Computed values

compound & symmetry & system & functional & remark & result \\
\hline
beta-Ga2O3 & C2/m & Mg on Ga's site, charge -1, on the Ga site with 6 O at 1.94 to 2.07 Å, atom: O with 2 Ga at 1.81 to 1.90 Å and 1 Mg at 2.02 Å, 2.0 Å from the defect & HSE06 ΔSCF on r2SCAN geometries & such values missed their lab check & O 1s core-level shift relative to the same site in the perfect crystal -0.93 eV; O 1s core-level shift with respect to the site-averaged pristine bulk value -1.16 eV \\
amorphous In-Ga-Zn-O (In:Ga:Zn = 4:1:1) & - & O atom (neighbours Ga at 1.96 Å (which has 5 O), In at 2.19 Å (6 O), In at 2.19 Å (5 O), In at 2.32 Å (7 O); 3.99 Å from the defect) at an O vacancy holding one H (charge -1; as H on metal; the missing O was bonded to 3 In and 1 Zn; nearest metals Ga at 1.7 Å, In at 1.7 Å, In at 2.5 Å, In at 2.9 Å and Zn at 3.2 Å) & r2SCAN ΔSCF & not checked against measurements; a learned potential made the glass; metals trap two of the electrons, and in HSE06 such forms are almost never as stable as charge +1; without the cell's charged background, about 0.2 eV higher per unit of positive charge & E_B(O 1s) − ⟨E_B(O 1s, defect-free film)⟩ -0.44 eV \\
amorphous InGaZnO4 of low density (4.75 g/cm³) & - & O atom (neighbours Ga at 1.88 Å (which has 4 O), Ga at 1.95 Å (4 O), Ga at 2.02 Å (4 O); 1.68 Å from the defect) at an O vacancy (charge +2; the missing O was bonded to 1 In and 2 Ga; nearest metals Ga at 1.9 Å, Ga at 2.0 Å, In at 2.4 Å, Ga at 3.3 Å and Ga at 3.5 Å) & LAK ΔSCF on r2SCAN geometries & not checked against measurements; a learned potential made the glass; without the cell's charged background, about 0.2 eV higher per unit of positive charge & E_B(O 1s) − ⟨E_B(O 1s, defect-free film)⟩ 1.13 eV \\
non-crystalline In-Ga oxide of metal composition In:Ga = 1:2 & - & O atom (of a hydroxyl; neighbours Ga at 2.09 Å (which has 5 O), In at 2.22 Å (6 O), Ga at 2.30 Å (5 O); H at 0.978 Å; 0.98 Å from the defect) at interstitial H (charge -1; as a hydroxyl; nearest metals Ga at 2.5 Å, In at 2.6 Å, Ga at 2.6 Å, In at 2.8 Å and Ga at 2.9 Å) & HSE06 ΔSCF on r2SCAN geometries & a learned potential made the glass; metals trap two of the electrons, and in HSE06 such forms are almost never as stable as charge +1; includes a lasting rearrangement of the glass; without the cell's charged background, about 0.2 eV higher per unit of positive charge & E_B(O 1s) − ⟨E_B(O 1s, defect-free film)⟩ 0.80 eV \\
diamond-cubic germanium & #227 & substitutional oxygen (O_{Ge}), at the measured lattice, charge -2, atom: O with 2 Ge at 1.82 to 1.83 Å, part of the defect & r2SCAN ΔSCF & such values missed their lab check; one k-point can split like atoms by about 0.3 eV & O 1s core-level binding energy shift relative to interstitial O in charge state 0 -0.44 eV; O 1s BE shift due to initial-state effects, relative to the O_i defect at q = 0 -0.20 eV; final-state contribution to the O 1s core-level shift relative to interstitial O in charge state 0 -0.24 eV \\
amorphous ZrO2 on amorphous Al2O3 & - & O atom (bonded to 3 Zr at 2.06 to 2.12 Å; 4.9 Å from the defect's centre; 4.0 Å into the amorphous ZrO2 from the interface) at an O vacancy (charge 0; 0.3 Å into the amorphous Al2O3 from the interface) in a stack & PBEsol ΔSCF on HSE06 geometries & atoms' shifts narrowly missed their lab check; one small model of the interface & XPS binding-energy shift of O 1s from the same atom's defect-free value 0.02 eV; initial-state component of the O 1s CLS vs. the same atom in the defect-free cell 0.05 eV; final-state contribution to the O 1s core-level shift relative to the same atom without the defect -0.03 eV \\
dried amorphous SiO2 surface with strained, exposed Si and a free OH density of 1.4 nm⁻² & - & O atom (bonded to S) of intact adsorbed MeSO3H, adsorbate coverage of 0.69 per nm² & HSE06 ΔSCF on r2SCAN+rVV10 geometries & not checked against measurements; one small patch, and a learned potential made the glass; the surface is metastable, as it has a lower form; at best metastable, as a reacted form is lower & O 1s binding energy shift relative to O bonded to S in gas-phase methanesulfonic acid 0.52 eV \\
non-crystalline In-Zn oxide of metal composition In:Zn = 1:1 & - & O atom (neighbours Zn at 2.04 Å (which has 5 O), In at 2.06 Å (5 O), Zn at 2.15 Å (5 O), In at 2.21 Å (5 O); 2.55 Å from the defect) at interstitial H (charge -1; as H on metal; nearest metals In at 1.8 Å, Zn at 1.9 Å, In at 2.5 Å, In at 2.8 Å and Zn at 2.8 Å) & r2SCAN ΔSCF & not checked against measurements; a learned potential made the glass; usually not the lowest form at this charge; without the cell's charged background, about 0.2 eV higher per unit of positive charge & E_B(O 1s) − ⟨E_B(O 1s, defect-free film)⟩ -1.09 eV \\
TiN(001)/monoclinic HfO2(010)/TiN(001) capacitor with excess oxygen (3.7 atoms/nm²) & - & O atom (bonded to 3 Hf at 2.00 to 2.18 Å; 4.3 Å into the monoclinic HfO2(010) from the electrode's outer plane) in a stack & r2SCAN ΔSCF & atoms' shifts narrowly missed their lab check; one small model of the interface; the shift's zero is unsure by a few tenths of an eV & O 1s BE shift (reference: mean peak position in monoclinic HfO2(010), 3–5.5 Å from the metal) -0.31 eV \\
clean Mo(110) & - & O atom (bonded to H and C, and to Mo of the surface) of intact adsorbed BuOH, adsorbate coverage of 0.89 per nm² & PBEsol ΔSCF on r2SCAN+rVV10 geometries & not checked against measurements & core-level O 1s binding-energy shift (relative to O bonded to H and C in gaseous BuOH, after adding the adsorbate-free surface's work function) -0.49 eV \\
Si(001)–SiO2 interface & - & O atom (bonded to 2 Si at 1.60 Å with an angle of 152°; 3.9 Å from the defect's centre; 2.6 Å into the amorphous SiO2 from the interface) at an O vacancy (charge 0; 3.9 Å into the amorphous SiO2 from the interface) in a stack & PBEsol ΔSCF on HSE06 geometries & atoms' shifts narrowly missed their lab check; one small model of the interface & XPS binding-energy shift of O 1s from the same atom's defect-free value -0.09 eV; initial-state component of the O 1s CLS vs. the same atom in the defect-free cell -0.12 eV; final-state contribution to the O 1s core-level shift relative to the same atom without the defect 0.03 eV \\
bromellite (beryllium oxide) & - & hydrogen–vacancy defect pair (H_{i}–V_{O}), charge -1, atom: O with 4 Be at 1.58 to 1.70 Å, 2.0 Å from the defect & r2SCAN ΔSCF & such values missed their lab check & O 1s BE shift vs. pristine crystal -1.15 eV; initial-state term of ΔE_B(O 1s) (defective minus perfect crystal) -1.04 eV; final-state term of the O 1s CLS (referenced to the defect-free bulk) -0.11 eV \\